First-principles data

ScAu<sub>3</sub> (Pmmn)
functional: r2SCAN meta-GGA
colour CIELAB (L*): 76
colour CIELAB (a*): 1
colour CIELAB (b*): 11
colour CIELAB (C*): 11

Mn<sub>3</sub>Fe (Immm)
functional: r2SCAN meta-GGA
colour CIELAB (L*): 83
colour CIELAB (a*): -2
colour CIELAB (b*): 6
colour CIELAB (C*): 6

Pd8Ge2As (C2/m)
functional: r2SCAN meta-GGA
colour CIELAB (L*): 78
colour CIELAB (a*): -2
colour CIELAB (b*): 6
colour CIELAB (C*): 7

Mg<sub>2</sub>In<sub>3</sub>Bi<sub>2</sub> (C2/m)
functional: r2SCAN+rVV10
colour CIELAB (L*): 88
colour CIELAB (a*): -1
colour CIELAB (b*): -3
colour CIELAB (C*): 3

CaSc<sub>5</sub>Au<sub>6</sub> (Immm)
functional: r2SCAN meta-GGA
colour CIELAB (L*): 67
colour CIELAB (a*): 13
colour CIELAB (b*): 10
colour CIELAB (C*): 16

LaNiGeSi (Cmcm)
functional: r2SCAN meta-GGA
colour CIELAB (L*): 74
colour CIELAB (a*): 1
colour CIELAB (b*): 3
colour CIELAB (C*): 3

Ba<sub>2</sub>Ge<sub>3</sub> (Cmcm)
functional: r2SCAN meta-GGA
colour CIELAB (L*): 67
colour CIELAB (a*): 1
colour CIELAB (b*): -5
colour CIELAB (C*): 5

Y<sub>4</sub>SbSe<sub>2</sub> (Cmcm)
functional: r2SCAN+rVV10
colour CIELAB (L*): 69
colour CIELAB (a*): 0.00
colour CIELAB (b*): 11
colour CIELAB (C*): 11

La<sub>5</sub>Sn<sub>3</sub>Cl (P6<sub>3</sub>/mcm)
functional: r2SCAN meta-GGA
colour CIELAB (L*): 73
colour CIELAB (a*): -5
colour CIELAB (b*): 4
colour CIELAB (C*): 6

Ca<sub>2</sub>HfNbAs<sub>4</sub> (P2/m)
functional: r2SCAN meta-GGA
colour CIELAB (L*): 66
colour CIELAB (a*): 2
colour CIELAB (b*): 2
colour CIELAB (C*): 3

Ca<sub>2</sub>Pd<sub>2</sub>Pt (C2/c)
functional: r2SCAN meta-GGA
colour CIELAB (L*): 75
colour CIELAB (a*): 1
colour CIELAB (b*): -1
colour CIELAB (C*): 1

SrCaRhP (Amm2)
functional: r2SCAN meta-GGA
colour CIELAB (L*): 72
colour CIELAB (a*): 2
colour CIELAB (b*): -1
colour CIELAB (C*): 3

NbCo<sub>2</sub>Rh (P4/mmm)
functional: r2SCAN meta-GGA
colour CIELAB (L*): 85
colour CIELAB (a*): 0.00
colour CIELAB (b*): -1
colour CIELAB (C*): 1

Nb<sub>3</sub>NiSi<sub>3</sub> (C2/m)
functional: r2SCAN meta-GGA
colour CIELAB (L*): 76
colour CIELAB (a*): 1
colour CIELAB (b*): 3
colour CIELAB (C*): 3

Ba<sub>3</sub>Zn<sub>2</sub>In<sub>2</sub> (C2/m)
functional: r2SCAN meta-GGA
colour CIELAB (L*): 73
colour CIELAB (a*): 3
colour CIELAB (b*): -1
colour CIELAB (C*): 4

Hf<sub>3</sub>AlCN (P-3m1)
functional: r2SCAN meta-GGA
colour CIELAB (L*): 79
colour CIELAB (a*): -2
colour CIELAB (b*): 9
colour CIELAB (C*): 9